the nonpolar orthorhombic Pbcn polymorph of HfO$_2$ at an Ba cation fraction of 3.12% and a compensating O-vacancy site fraction of 1.56% (+1% biaxial strain relative to the polar phase's (001) plane, lowest-energy orientation for this phase, one Hf$_{31}$BaO$_{63}$ SQS cell) was studied in HSE06 on r2SCAN+rVV10 geometries (remark: not checked against measurements), where its total energy difference with respect to the Pca2_1 ferroelectric film equals 34.6 meV per formula unit.
Within r2SCAN+rVV10, polar orthorhombic (Pca21) ZrO$_2$ with Si on 6.25% of the cation sites (0% biaxial strain relative to the polar phase's (111) plane, lowest-energy orientation for this phase, one Zr$_{30}$Si$_2$O$_{64}$ SQS cell) (remark: not checked against measurements) is found to have a total energy difference with respect to the Pca2_1 ferroelectric film of 0.0 meV per formula unit.
Within LDA, Gd-substituted Pbca Hf$_{0.5}$Zr$_{0.5}$O$_2$ (antipolar orthorhombic), Gd/(all cations) = 6.25%, compensating O vacancy site fraction = 1.56% (-1% biaxial strain relative to the polar phase's (001) plane, lowest-energy orientation for this phase, one Hf$_{15}$Zr$_{15}$Gd$_2$O$_{63}$ SQS cell) (remark: not checked against measurements) is found to have a total energy difference with respect to the Pca2_1 ferroelectric film of -15.6 meV per formula unit.
Within PBEsol, monoclinic (P21/c) Hf0.5Zr0.5O2 with Mg on 3.12% of the cation sites and compensating vacancies on 1.56% of the O sites (clamped to the polar phase's (111) plane at -2% biaxial strain, in its own lowest orientation, one quasi-random Zr16Hf15MgO63 cell) (remark: not checked against measurements; the monoclinic phase is strongly distorted) is found to have a total energy difference with respect to the Pca2_1 ferroelectric film of 2.8 meV per formula unit.
Within r2SCAN, antipolar orthorhombic (Pbca) ZrO2 with Sc on 6.25% of the cation sites and compensating vacancies on 1.56% of the O sites (clamped to the polar phase's (111) plane at -1% biaxial strain, in its own lowest orientation, one quasi-random Zr30Sc2O63 cell) (remark: not checked against measurements) is found to have a total energy difference with respect to the Pca2_1 ferroelectric film of -9.5 meV per formula unit.
Within LDA, HfO$_2$, o-phase, Pbca, antipolar (epitaxially strained to the (001) plane of the polar phase at -3% biaxial strain, in its own lowest-energy orientation) (remark: not checked against measurements) is found to have a total energy difference with respect to the Pca2_1 ferroelectric film of -98.2 meV per formula unit.
polar orthorhombic (Pca21) ZrO2 with Ce on 6.25% of the cation sites (clamped to the polar phase's (001) plane at -1% biaxial strain, in its own lowest orientation, one quasi-random Zr30Ce2O64 cell) was studied in r2SCAN+rVV10 (remark: not checked against measurements), where its total energy difference with respect to the Pca2_1 ferroelectric film equals 0.0 meV per formula unit.
Ce-substituted HfO$_2$ (monoclinic, P21/c) with a Ce cation fraction of 6.25% (0% biaxial strain relative to the polar phase's (111) plane, lowest-energy orientation for this phase, one Hf$_{30}$Ce$_2$O$_{64}$ SQS cell) was studied in r2SCAN+rVV10 (remark: not checked against measurements; the monoclinic phase is strongly distorted), where its total energy difference with respect to the Pca2_1 ferroelectric film equals 46.0 meV per formula unit.